DFT results

## GaSe (0001) [P6̄m2]/Er₂O₂Se (0001) [P3̄m1] interface, fit 2
r²SCAN+rVV10 with HSE06 band edges results
remark: 4f levels left out
VBO (film relative to the substrate): -0.710 eV
CBO (film relative to the substrate): -1.90 eV

## MoO₃ (100) [Pnma]/CaGeN₂ (110) [I4̄2d] interface
r²SCAN+rVV10 with HSE06 band edges results
VBO (film relative to the substrate): -2.39 eV
CBO (film relative to the substrate): -3.20 eV

## WS₂ (0001) [P6₃/mmc]/MgPdF₆ (0001) [R3̄] interface, fit 2
r²SCAN+rVV10 with HSE06 band edges results
VBO (film relative to the substrate): 3.41 eV
CBO (film relative to the substrate): 0.677 eV

## K₂O (110) [Fm3̄m]/CuInSe₂ (101) [I4̄2d] interface
r²SCAN+rVV10 with HSE06 band edges results
VBO (film relative to the substrate): -0.197 eV
CBO (film relative to the substrate): 2.28 eV

## BPO₄ (100) [I4̄]/CuAlSe₂ (110) [I4̄2d] interface
r²SCAN+rVV10 with HSE06 band edges results
VBO (film relative to the substrate): -6.16 eV
CBO (film relative to the substrate): 1.16 eV

## NdN (100) [Fm3̄m]/Ar (100) [Fm3̄m] interface
r²SCAN+rVV10 with HSE06 band edges results
remark: 4f levels left out
VBO (film relative to the substrate): 7.85 eV
CBO (film relative to the substrate): -2.06 eV

## Ga₃PO₇ (112̄0) [R3m]/K₂SnCl₆ (100) [Fm3̄m] interface
r²SCAN+rVV10 with HSE06 band edges results
VBO (film relative to the substrate): -0.299 eV

## BaO (100) [Fm3̄m]/HfO₂ (001) [P4₂/nmc] interface
r²SCAN+rVV10 with HSE06 band edges results
VBO (film relative to the substrate): 2.66 eV
CBO (film relative to the substrate): -0.413 eV

## HfO₂ (110) [Fm3̄m]/InAs (110) [F4̄3m] interface, fit 2
r²SCAN+rVV10 with HSE06 band edges results
VBO (film relative to the substrate): -3.15 eV
CBO (film relative to the substrate): 1.99 eV

## P4/nmm BaHI(001) on P63/mmc MoSe2(0001)
r²SCAN+rVV10 with HSE06 band edges results
VBO (film relative to the substrate): -0.740 eV
CBO (film relative to the substrate): 1.35 eV

## Fm-3m ZrO2(111) on Pnma Sr2Si(100)
r²SCAN+rVV10 with HSE06 band edges results
VBO (film relative to the substrate): -4.53 eV
CBO (film relative to the substrate): -0.331 eV

## I41/amd TaBO4(110) on I4/mmm Ba2ZrO4(001)
r²SCAN+rVV10 with HSE06 band edges results
VBO (film relative to the substrate): -3.83 eV
CBO (film relative to the substrate): -3.15 eV

## P-3m1 SnS2(0001) on P63/mmc MoSe2(0001)
r²SCAN+rVV10 with HSE06 band edges results
VBO (film relative to the substrate): -1.74 eV
CBO (film relative to the substrate): -0.855 eV

## YN (100) [Fm3̄m]/Ge (100) [Fd3̄m] interface
r²SCAN+rVV10 with HSE06 band edges results
VBO (film relative to the substrate): -1.49 eV
CBO (film relative to the substrate): -1.10 eV

## Cu₂HgGeS₄ (001) [I4̄2m]/GaAs (110) [F4̄3m] interface, fit 2
r²SCAN+rVV10 with HSE06 band edges results
VBO (film relative to the substrate): -0.265 eV
CBO (film relative to the substrate): -0.487 eV

## Ge₂Sb₂Te₅ (0001) [P3̄m1]/Bi₂Ti₄O₁₁ (100) [C2/c] interface
r²SCAN+rVV10 with HSE06 band edges results
VBO (film relative to the substrate): 1.99 eV
CBO (film relative to the substrate): -1.23 eV

## KCl (100) [Fm3̄m]/AlGaAs₂ (100) [P4̄m2] [zincblende (110)] interface
r²SCAN+rVV10 with HSE06 band edges results
VBO (film relative to the substrate): -2.78 eV
CBO (film relative to the substrate): 2.06 eV

## GaAs (110) [F4̄3m]/Si (110) [Fd3̄m] interface
r²SCAN+rVV10 with HSE06 band edges results
VBO (film relative to the substrate): 0.165 eV
CBO (film relative to the substrate): 0.355 eV
experiment: the interface of Si with GaAs: valence band offset 0.05 eV (Si's edge is the higher, (110) face, amorphous Si on GaAs(110), photoemission), conduction band offset 0.19 eV (GaAs's edge is the higher, (110) face, amorphous Si on GaAs(110), photoemission)

## KHgF₃ (110) [Pm3̄m]/InAs (110) [F4̄3m] interface
r²SCAN+rVV10 with HSE06 band edges results
VBO (film relative to the substrate): -1.12 eV
CBO (film relative to the substrate): 0.757 eV

## F-43m BAs(110) on Imma MgB7(010)
r²SCAN+rVV10 with HSE06 band edges results
VBO (film relative to the substrate): 0.198 eV
CBO (film relative to the substrate): -0.201 eV

## MgIn₂S₄ (100) [Fd3̄m]/RbNdSe₂ (0001) [R3̄m] interface
r²SCAN+rVV10 with HSE06 band edges results
remark: 4f levels left out
VBO (film relative to the substrate): -1.97 eV
CBO (film relative to the substrate): -1.76 eV

## Fm-3m SrS(100) on P42/ncm AuI(001)
r²SCAN+rVV10 with HSE06 band edges results
VBO (film relative to the substrate): -0.113 eV
CBO (film relative to the substrate): 1.20 eV

## Fd-3m ZnGa2O4(111) on R3m ZrCl2(0001)
r²SCAN+rVV10 with HSE06 band edges results
VBO (film relative to the substrate): -1.10 eV
CBO (film relative to the substrate): 1.95 eV

## MoTe₂ (0001) [P6₃/mmc]/Ag₂BaGeS₄ (110) [I4̄2m] interface
r²SCAN+rVV10 with HSE06 band edges results
VBO (film relative to the substrate): -0.680 eV
CBO (film relative to the substrate): -1.10 eV